DFT results

With rev-vdW-DF2 on r²SCAN+rVV10 geometries, we obtain for one NO molecule on free-standing monolayer h-BN with a triangular nine-atom hole (six B and three N) whose 9 rim atoms each carry one H (at the top of the permeation barrier) a total magnetic moment of 1 μ_B.
With HSE, we obtain for missing O atom with F added, near the boundary of amorphous Al2O3 on amorphous InGaZnO4 (2.0 Å into the a-Al2O3 from interface 1) (remark: one site in one model) a total spin magnetization in charge state +1 of 0.00 μ_B, a distance from the F atom to its nearest bonded neighbor, Al, in the +1 charge state of 1.733 angstrom and a partial charge of the fluorine atom from intrinsic atomic orbitals, charge state +1 of -0.52 e.
With HSE, we obtain for an O dangling bond (backed by one Si) with added OH near the interface of SiO2 on Si(001) (4.0 Å into the a-SiO2 from interface 1) (remark: one site in one model) a total spin magnetization in charge state 0 of 0.00 μ_B.
Calculations on W on Ga's site with added H near the interface of amorphous SiO2 on amorphous InGaZnO4 (6.1 Å into the amorphous InGaZnO4 from interface 1) with HSE (remark: one site in one model; the passivant doesn't stay bonded at the defect) yield a total spin magnetization in charge state +3 of 1 μ_B and a Hirshfeld spin moment of the W atom carrying the most spin, charge state +3 of 0.72 μ_B.
With HSE, we obtain for Au on S's site in free-standing monolayer 1T-HfS2 (remark: a carrier spreads over the cell; such sites, shapes and spins missed their lab check) a N_↑ − N_↓ (q = 0) of 1 μ_B, a shortest Au–Hf interatomic distance at charge 0 of 2.85 angstrom and a Bader partial charge on the Au atom, cell charge 0 of -0.58 e.
With HSE, we obtain for missing O atom with N added, near the boundary of amorphous Al2O3 on amorphous InGa3Zn2O8 (4.9 Å into the a-InGa3Zn2O8 from interface 1) (remark: one site in one model) a total spin magnetization in charge state +1 of 0.00 μ_B, a distance from the N atom to its nearest bonded neighbor, O, in the +1 charge state of 1.529 angstrom and a partial charge of the nitrogen atom from intrinsic atomic orbitals, charge state +1 of -0.70 e.
With HSE, we obtain for H_i point defect near the interface of a-HfO2 on a-InGa3Zn2O8 (6.3 Å deep in the amorphous InGa3Zn2O8 measured from interface #1, number of bonds: 1 to O for charge +1 e, 1 to Ga and 1 to Zn for charge -1 e) (remark: one site in one model) a total spin magnetization in charge state +1 of 0.00 μ_B, a distance from the H atom to its nearest bonded neighbor, O, in the +1 charge state of 0.976 angstrom and a partial charge of the hydrogen atom from intrinsic atomic orbitals, charge state +1 of 0.37 e.
Calculations on an O vacancy in the near-interface region of crystalline monoclinic ZrO2(001) on amorphous SiO2 (interface 1 + 1.5 Å into m-ZrO2, 3 zirconium neighbours) with HSE (remark: one site in one model) yield a total spin magnetization in charge state -1 of 1 μ_B, a shortest Zr···Zr separation across the vacancy, charge state -1 of 3.34 angstrom and a Hirshfeld spin moment of the Zr atom carrying the most spin, charge state -1 of 0.72 μ_B.
With HSE, we obtain for single Se vacancy in a freestanding InSe monolayer (remark: such sites, shapes and spins missed their lab check) a N_↑ − N_↓ (q = +2) of 0.0 μ_B, a N_↑ − N_↓ (q = +1) of 1 μ_B, a N_↑ − N_↓ (q = 0) of 0.0 μ_B, a N_↑ − N_↓ (q = -1) of 1 μ_B and a N_↑ − N_↓ (q = -2) of 0.0 μ_B.
Calculations on Pd on Pt's site beside a vacancy of Se in free-standing monolayer 1T-PtSe2 with HSE (remark: may be a broken-symmetry spin state; such sites, shapes and spins missed their lab check) yield a N_↑ − N_↓ (q = 0) of 0.0 μ_B.
Calculations on an adsorbed H adatom on a free-standing single puckered layer of GeS with HSE (remark: such sites, shapes and spins missed their lab check) yield a N_↑ − N_↓ (q = +1) of 0.0 μ_B, a shortest H–Ge interatomic distance at charge +1 of 1.52 angstrom, an out-of-plane height of H above the monolayer's outer atomic plane in the +1 charge state of 0.84 angstrom, a Bader partial charge on the H atom, cell charge +1 of -0.26 e, a N_↑ − N_↓ (q = 0) of 1 μ_B and a shortest H–Ge interatomic distance at charge 0 of 1.54 angstrom.
Calculations on In substitutional at the Mo site of freestanding single-layer 2H-MoSe2 with HSE (remark: may be a broken-symmetry spin state; such sites, shapes and spins missed their lab check) yield a N_↑ − N_↓ (q = -2) of 1 μ_B.
With HSE, we obtain for a regular O atom (as a self-trapping site) near the interface of SiO2 on Si3N4 (1.7 Å from interface 2 in a-SiO2, coordinated by 2 Si) (remark: one site in one model) a total spin magnetization in charge state 0 of 0.00 μ_B.
Calculations on a regular Si-Si bond with added F near the interface of Si4O5N2 on Si(001) (1.0 Å into the Si from interface 1) with HSE (remark: one site in one model; the defect moves or rebonds away from this site) yield a total spin magnetization in charge state -1 of 0.00 μ_B, a distance from the F atom to its nearest bonded neighbor, Si, in the -1 charge state of 1.698 angstrom and a partial charge of the fluorine atom from intrinsic atomic orbitals, charge state -1 of -0.61 e.
Calculations on Re substitutional at the Se site of freestanding single-layer 2H-WSe2 with HSE (remark: the spin is unsure; such sites, shapes and spins missed their lab check) yield a N_↑ − N_↓ (q = -1) of 2 μ_B.
Calculations on a dangling-bond center P2O≡In• near the interface between Al2O3 and an In-terminated InP(001) substrate (distance into InP from interface 1: 0.4 Å (upper cation-terminated (001) face of InP, Al2O3 overlayer)) with HSE (remark: one site in one model) yield a total spin magnetization in charge state -1 of 0.00 μ_B, a distance from the In atom to its nearest bonded neighbor, O, in the -1 charge state of 2.381 angstrom and a partial charge of the indium atom from intrinsic atomic orbitals, charge state -1 of 0.28 e.
Calculations on the •Si≡Si_2Ge defect in the near-interface region of nitrided SiO2 on Si-lattice-matched strained Si0.75Ge0.25(110) (Si0.75Ge0.25 side of interface 1, d = 0.7 Å) with HSE (remark: one site in one model) yield a total spin magnetization in charge state +1 of 0.00 μ_B, a shortest interatomic distance from the Si atom to a bonded neighbor, Si, charge state +1 of 2.312 angstrom and a partial charge of the silicon atom from intrinsic atomic orbitals, charge state +1 of 0.14 e.
Calculations on the carbon interstitial (C_i) in the vicinity of the SiO2–4H-SiC(1-100) interface (3.9 Å into the 4H-SiC from interface 1, bonded to 1 C + 2 Si at charge +2, bonded to 1 C + 3 Si at charge -2) with HSE (remark: one site in one model) yield a total spin magnetization in charge state 0 of 0.00 μ_B, a shortest interatomic distance from the C atom to a bonded neighbor, C, charge state 0 of 1.528 angstrom and a partial charge of the carbon atom from intrinsic atomic orbitals, charge state 0 of -0.81 e.
With HSE, we obtain for an As dangling bond (backed by one As, one Ga and one In) with added F near the interface of Al2O3 on As-terminated In0.5Ga0.5As(001) (0.9 Å into the In0.5Ga0.5As from interface 1, the upper As-terminated (001) face of In0.5Ga0.5As against Al2O3) (remark: one site in one model; the passivant doesn't stay bonded at the defect; the defect moves or rebonds away from this site) a total spin magnetization in charge state 0 of 0.00 μ_B, a distance from the F atom to its nearest bonded neighbor, Al, in the 0 charge state of 1.69 angstrom and a partial charge of the fluorine atom from intrinsic atomic orbitals, charge state 0 of -0.59 e.
Calculations on one H2O molecule on free-standing monolayer 1H-MoS2 with two S vacancies, one in each face and as close as they can be (dissociated and chemisorbed) with RPBE-D3(0) on r²SCAN+rVV10 geometries (remark: one such state, which may not be the lowest) yield a total magnetic moment of 2 μ_B.
Calculations on interstitial vanadium inside the layer in free-standing monolayer 2H-WS2 with HSE (remark: the same atoms are lower as another defect; such sites, shapes and spins missed their lab check) yield a N_↑ − N_↓ (q = -1) of 0.0 μ_B, a shortest V–W interatomic distance at charge -1 of 2.11 angstrom and a Bader partial charge on the V atom, cell charge -1 of 1.16 e.
Calculations on missing O atom with H added, near the boundary of amorphous Al2O3 on amorphous SiO2 (0.6 Å into the a-Al2O3 from interface 1) with HSE (remark: one site in one model) yield a total spin magnetization in charge state +1 of 0.00 μ_B, a distance from the H atom to its nearest bonded neighbor, Si, in the +1 charge state of 1.469 angstrom and a partial charge of the hydrogen atom from intrinsic atomic orbitals, charge state +1 of -0.17 e.
Calculations on Hf-site Sn in free-standing 1T-HfSe2 single layer with HSE (remark: such sites, shapes and spins missed their lab check) yield a N_↑ − N_↓ (q = -2) of 0.0 μ_B, a shortest Sn–Se interatomic distance at charge -2 of 2.84 angstrom and a Bader partial charge on the Sn atom, cell charge -2 of 1.05 e.
With HSE, we obtain for an O vacancy with added H and F near the a-Al2O3/a-InGaZn4O7 interface (0.2 Å into the a-Al2O3 from interface 1) (remark: one site in one model) a total spin magnetization in charge state +2 of 0.00 μ_B.
With HSE, we obtain for near-interface Si dangling bond (back bonds: 2 Si, 1 O) in Al2O3 on Si(001) (interface 2 (lower Si(001) face in contact with Al2O3), 0.6 Å into the Si) (remark: one site in one model) a total spin magnetization in charge state +1 of 0.00 μ_B, a distance from the Si atom to its nearest bonded neighbor, O, in the +1 charge state of 1.608 angstrom and a partial charge of the silicon atom from intrinsic atomic orbitals, charge state +1 of 0.81 e.
With HSE, we obtain for a vacant N site close to the coherent, pseudomorphic Al0.25Ga0.75N/GaN(0001) interface (3.6 Å inside GaN from its N-polar (000-1) interface with Al0.25Ga0.75N (interface 2), bonded to 4 Ga) (remark: one site in one model) a total spin magnetization in charge state +3 of 0.00 μ_B and a shortest Ga···Ga separation across the vacancy, charge state +3 of 3.87 angstrom.
With HSE, we obtain for Cu_Ga defect in a free-standing GaS monolayer (remark: such sites, shapes and spins missed their lab check) a N_↑ − N_↓ (q = -2) of 0.0 μ_B, a shortest Cu–S interatomic distance at charge -2 of 2.35 angstrom and a Bader partial charge on the Cu atom, cell charge -2 of 0.28 e.
With HSE, we obtain for an As dangling bond (backed by three Ga) near the interface of HfO2 on GaAs(110) (0.9 Å below interface 1 on the GaAs side, top HfO2/GaAs(110) interface) (remark: one site in one model) a total spin magnetization in charge state -1 of 0.00 μ_B, a distance from the As atom to its nearest bonded neighbor, Ga, in the -1 charge state of 2.409 angstrom and a partial charge of the arsenic atom from intrinsic atomic orbitals, charge state -1 of -0.33 e.
With HSE, we obtain for near-interface Ge dangling bond (back bonds: 2 Ge, 1 O) in HfO2 on Ge(001) (interface 2 (lower Ge(001) face in contact with HfO2), 0.3 Å into the Ge) (remark: one site in one model) a total spin magnetization in charge state +1 of 0.00 μ_B, a distance from the Ge atom to its nearest bonded neighbor, O, in the +1 charge state of 1.81 angstrom and a partial charge of the germanium atom from intrinsic atomic orbitals, charge state +1 of 0.76 e.
With RPBE-D3(0) on r²SCAN+rVV10 geometries, we obtain for one H atom on free-standing graphene with a six-atom hole (one ring) (where it lands) a total magnetic moment of 1 μ_B, a size of the largest atomic moment that opposes the main one (in its PAW sphere) of 0.52 μB and a size of the largest atomic moment (in its PAW sphere) of 0.52 μB.
Calculations on an N vacancy in the near-interface region of Si3N4 on polar-face GaN (GaN side of interface 1, the Ga-face (0001) of GaN facing Si3N4, 3.9 Å in, 4 Ga neighbours) with HSE (remark: one site in one model) yield a total spin magnetization in charge state 0 of 1 μ_B, a shortest Ga···Ga separation across the vacancy, charge state 0 of 2.91 angstrom and a Hirshfeld spin moment of the Ga atom carrying the most spin, charge state 0 of 0.29 μ_B.
With r²SCAN, we obtain for an extra Ca atom in amorphous AlN (charge 0, mean over cells' lowest sites) (remark: a learned potential made the glass) a net spin moment of 0 μ_B.